Simulation summary

| crystal | symmetry | system | functional | remark | result |
|---|---|---|---|---|---|
| TlTaSe3 | Pnma | (001) surface, 22.1 Å film | HISS | - | conduction band minimum below the vacuum level 4.62 eV |
| Ti2Al3 | P4/m | - | DFT-r2SCAN | - | atomic volume 15.9 A^3/atom |
| GeNiZr | P4/nmm | (100) face, 13.3 Å slab | vdW-DF3-opt2 | doubtful: it includes the strain energy of another functional's geometry | E_surf 2.31 J/m^2 |
| B₂Co₂Hf | I4/mmm | - | DFT-r2SCAN | - | atomic volume 10.0 A^3/atom |
| BaLaNO | R3m | (112̄0) face, 7.5 Å slab | r²SCAN+rVV10 | - | conduction band minimum below the vacuum level 1.10 eV |
| In₃NiSi₂Y₃ | P31m | neutral Yᵢ defect, 27 atoms per supercell, pure elements as reference | DFT (LDA) | doubtful: it includes the strain energy of another functional's geometry | E_form 2.77 eV |
| Hf4AlP | I422 | - | MACE-MPA-0 (machine-learned potential) | - | lowest optical phonon frequency at Γ (imaginary shown as negative) 69.83 cm⁻¹ |
| AgZn2AlSe4 | I-42m | (100) surface, 11.5 Å film | DFT-r2SCAN | - | conduction band minimum below the vacuum level 4.52 eV |